Computed values

Ba4Li3AgAs4 (Imm2) by TASK (remark: doubtful) → electron effective mass 0.37 electron masses
ScInSb2Se6 (R3m, No. 160) by BEEF-vdW → electron effective mass 0.63 electron masses
Sr2ThCu2S5 (C2/m, No. 12) by SG4 → electron effective mass 0.48 electron masses
CdLuAsS (R3m, No. 160) by AM05 → electron effective mass 0.20 electron masses